Calculated properties

According to DFT-r2SCAN, H substituting for N at a c-type threading screw dislocation (TSD) in GaN in P63mc (Burgers vector b = [0001], ξ ∥ [0001], most stable core structure found, defect spacing of 10.4 Å along the dislocation line) (remark: this method missed its lab check in Si) has a defect–dislocation interaction energy at E_F = E_g/2 above the VBM, attraction counted as positive, charge +1 at the core and +2 in bulk of 4.52 eV, a binding energy to the dislocation in charge state +2 (positive = attractive) of 4.35 eV, a binding energy to the dislocation in charge state +1 (positive = attractive) of 5.21 eV and a binding energy to the dislocation in charge state 0 (positive = attractive) of 5.55 eV.

According to TASK on r2SCAN geometries, Bi-doped SiGe (F-43m, 7.3×10²⁰ cm⁻³, 3.12% of Si sites substituted) (atomically ordered alloy, neutral dopants on a regular lattice, r2SCAN cell of the dopant-free crystal, SOC off) (remark: the same calculation in HSE06 missed its lab check; the band is ill-defined at some k-points; the mass is rough, as the band is strongly mixed) has an electron optical effective mass of 0.385 m0 and a bare free-carrier plasmon energy of 1.62 eV.